- a Si dangling bond (backed by three C) with added H near the interface of SiO2 on 4H-SiC(1-100), 0.4 Å into the 4H-SiC from interface 2: DFT-HSE06 (remark: one site in one model; a lower structure may be missing; this method missed its lab check) energy released on binding a free H atom with the Fermi level in the middle of the 4H-SiC band gap 2.93 eV, energy released on binding a free H atom with the Fermi level at the bottom of the 4H-SiC conduction band 3.51 eV
- oxygen vacancy with incorporated hydrogen near the interface of amorphous SiO2 on amorphous InGaZnO4, model 2, z = 1.8 Å into amorphous SiO2, with z = 0 at interface 2: DFT-r2SCAN (remark: one site in one model; the passivant doesn't stay bonded at the defect; its depth differs with its charge; not checked against measurements) energy required to remove the H atom to a free atom, with the Fermi level at the VBM of amorphous InGaZnO4 3.85 eV, binding energy of H relative to a free H atom (positive if bound), Fermi level at midgap of amorphous InGaZnO4 3.10 eV